diamond cubic silicon, iron interstitial defect next to an aluminum substitutional, charge 0, spin 3/2, about Cs symmetry, nucleus: Si with 4 Si at 2.32 to 2.35 Å, 4.82 Å from the atom with the most spin; r2SCAN on HSE06 geometries (remark: the isotropic part lacks core polarization); isotropic hyperfine constant a(²⁹Si) -10.2 MHz; ²⁹Si anisotropic HFCC A_aniso (A∥ = A_iso + 2A_aniso) -1.89 MHz